compound, system, theory, remark, "coverage-induced shift of the transition-state energy from its clean-surface value, both relative to the gas phase [eV]"
reaction Ru(EtCp)2* → Ru(cyclo[C(CHCH3)CHCHCHCH])(EtCp)* + H* on Ru(0001) precovered with 7.5 NH per nm², periodic surface cell of 1.59 square nanometres, rev-vdW-DF2, this method missed its lab check on clean surfaces' barriers; it binds differently on the clean surface, 1.14
H loss from adsorbed NH₃ to give NH₂* and H* on Mo(110) after preadsorption of 2.3 C5H5 per nm², periodic surface cell of 1.75 square nanometres, RPBE//rev-vdW-DF2, the clean surface's cell may differ in width, 0.37